First-principles data

PET-MAD-S 1.6 (machine-learned potential) gives Na2 Nb3 S6 (R32, No. 155) (uniaxial [0001] strain of +2%) an E(ε) − E(0) of 2.274 meV/atom and an axial stress under uniaxial loading (tensile positive) of 1.809 GPa. Tersoff (force field) gives wurtzite ZnO (uniaxial [11-20] strain of -1.5%) an E(ε) − E(0) of 1.457 meV/atom and an axial stress under uniaxial loading (tensile positive) of -2.839 GPa. PET-OMAD-S+D3(BJ) (machine-learned potential) gives a 2D sheet of As4 I3 P3 (biaxially strained in plane by +2%) an E(ε) − E(0) of 2.539 meV/atom and an average in-plane stress (tensile positive) of 0.515 N/m. r²SCAN gives O4 Si1 Sn1 (Pc, No. 7) (+2% (001) biaxial strain, out-of-plane dimension fixed) an E(ε) − E(0) of 2.190 meV/atom and an average in-plane stress (tensile positive) of 1.575 GPa. GFN1-xTB (tight binding) predicts that B20 CoSi (+1.5% (111) biaxial strain, out-of-plane dimension fixed) has an E(ε) − E(0) of 6.642 meV/atom and an average in-plane stress (tensile positive) of 5.902 GPa. r²SCAN predicts that Ca1 Ga1 O6 Sr1 Ta1 (I-4, No. 82) (+3.6% (001) biaxial strain, out-of-plane dimension fixed) has an E(ε) − E(0) of 32.96 meV/atom and an average in-plane stress (tensile positive) of 11.52 GPa. LDA predicts that NaTaN2 (R-3m) (+1.5% biaxial strain in the (0001) plane) has an E(ε) − E(0) of 8.059 meV/atom and an average in-plane stress (tensile positive) of 7.343 GPa. PET-OMat-S (machine-learned potential) gives Ga3Al3AsP5 (P1) (+4.5% shear strain between [100] and [001]) an E(ε) − E(0) of 7.938 meV/atom and a τ_shear of 2.660 GPa. PET-OMat-S (machine-learned potential) gives Fe3 Te3 Tl1 (P6_3/m, No. 176) (uniaxial [0001] strain of -1%) an E(ε) − E(0) of 0.374 meV/atom and an axial stress under uniaxial loading (tensile positive) of -0.488 GPa. PET-MAD-S 1.6 (machine-learned potential) gives GeSi3O8 (C2/m) (-1% biaxial strain in the (010) plane) an E(ε) − E(0) of 2.509 meV/atom and an average in-plane stress (tensile positive) of -5.070 GPa. MACE-MPA-0 (machine-learned potential) gives Ni7 Pd1 Si8 (Pm, No. 6) ((010) in-plane biaxial strain of +1%) an E(ε) − E(0) of 1.008 meV/atom and an average in-plane stress (tensile positive) of 1.309 GPa. GGA-PBEsol predicts that F2 Hf1 Te1 (P4/mmm, No. 123) ((001) in-plane biaxial strain of -1%) has an E(ε) − E(0) of 4.057 meV/atom and an average in-plane stress (tensile positive) of -2.552 GPa. LDA gives YScIn2N4 (Cm) (+2% biaxial strain in the (100) plane) an E(ε) − E(0) of 11.95 meV/atom and an average in-plane stress (tensile positive) of 7.462 GPa. Tersoff (force field) gives Ge5 Si3 (P3m1, No. 156) ((0001) in-plane biaxial strain of +2%) an E(ε) − E(0) of 10.02 meV/atom and an average in-plane stress (tensile positive) of 3.640 GPa. PET-OMAD-S (machine-learned potential) gives Ti1 W1 (Pm-3m, No. 221) (+1% (001) biaxial strain, out-of-plane dimension fixed) an E(ε) − E(0) of 3.528 meV/atom and an average in-plane stress (tensile positive) of 3.555 GPa. PET-MAD-S 1.6 (machine-learned potential) predicts that Nb1 O5 Ta1 (P2_1/m, No. 11) ((001) in-plane biaxial strain of -1.5%) has an E(ε) − E(0) of 5.202 meV/atom and an average in-plane stress (tensile positive) of -3.959 GPa. SevenNet-0 (machine-learned potential) gives BaNi2P2O8 (R-3) (+0.5% biaxial strain in the (10-10) plane) an E(ε) − E(0) of 0.217 meV/atom and an average in-plane stress (tensile positive) of 0.556 GPa. GGA-PBE predicts that GaAlO3 (R-3) (-3% uniaxial strain along [11-20]) has an E(ε) − E(0) of 8.419 meV/atom and an axial stress under uniaxial loading (tensile positive) of -9.462 GPa. PET-OMAD-S (machine-learned potential) gives Ba1 O6 Sr1 Zr2 (P4/mmm, No. 123) ((001) in-plane biaxial strain of +2%) an E(ε) − E(0) of 11.88 meV/atom and an average in-plane stress (tensile positive) of 6.354 GPa. LDA predicts that Ba2 O6 Ti1 Zr1 (P4/mmm, No. 123) (uniaxial [110] strain of -2%) has an E(ε) − E(0) of 4.798 meV/atom and an axial stress under uniaxial loading (tensile positive) of -5.584 GPa. optB88-vdW predicts that WMoS4 (P-6m2) (+2.4% uniaxial strain along [0001]) has an E(ε) − E(0) of 1.483 meV/atom and an axial stress under uniaxial loading (tensile positive) of 0.989 GPa. PET-OMat-S (machine-learned potential) gives Nb1 Si8 Ti3 (Pmm2, No. 25) (uniaxial [100] strain of +2%) an E(ε) − E(0) of 3.639 meV/atom and an axial stress under uniaxial loading (tensile positive) of 3.982 GPa. WC predicts that Bi1 P1 Zn3 (Pmm2, No. 25) ((001) in-plane biaxial strain of +2.4%) (remark: doubtful) has an E(ε) − E(0) of 2.859 meV/atom. GGA-PBEsol gives Mo1 W1 (Cmmm, No. 65) ((001) in-plane biaxial strain of +2%) an E(ε) − E(0) of 17.20 meV/atom and an average in-plane stress (tensile positive) of 8.922 GPa. GGA-PBEsol predicts that InAl2N3 (Cm) (+3% biaxial strain in the (010) plane, other dimensions held) (remark: doubtful) has an E(ε) − E(0) of 26.62 meV/atom. rigid-ion Morse (force field) predicts that MgZn4O5 (R3m) (-0.75% biaxial strain in the (0001) plane) has an E(ε) − E(0) of 1.022 meV/atom and an average in-plane stress (tensile positive) of -1.879 GPa. MACE-MPA-0 (machine-learned potential) gives Ag1 Co1 Mo3 Nb3 (R3, No. 146) ((0001) in-plane biaxial strain of +1.5%) an E(ε) − E(0) of 4.609 meV/atom and an average in-plane stress (tensile positive) of 2.970 GPa. GGA-PBEsol gives a 2D sheet of S3 Sb4 Se3 (biaxially strained in plane by +1%) an E(ε) − E(0) of 0.897 meV/atom and an average in-plane stress (tensile positive) of 0.422 N/m. GGA-PBE predicts that Cd1 Co4 Mg1 O8 (F-43m, No. 216) ((110) in-plane biaxial strain of -0.75%) has an E(ε) − E(0) of 1.149 meV/atom and an average in-plane stress (tensile positive) of -2.176 GPa. PET-OMat-S (machine-learned potential) predicts that Co1 Mn3 Ni4 (Cmmm, No. 65) ((001) in-plane biaxial strain of -1.6%) has an E(ε) − E(0) of 5.284 meV/atom and an average in-plane stress (tensile positive) of -4.461 GPa. GGA-PBEsol gives O7 Te1 Zr4 (Pmm2, No. 25) (+2.4% uniaxial deformation along [010], cell otherwise fixed) an E(ε) − E(0) of 5.737 meV/atom and an axial stress under uniaxial loading (tensile positive) of 5.291 GPa. PET-OMAD-S+D3(BJ) (machine-learned potential) gives a 2D sheet of Bi1 Sb1 Te3 (biaxially strained in plane by +1.5%) an E(ε) − E(0) of 2.481 meV/atom and an average in-plane stress (tensile positive) of 0.836 N/m.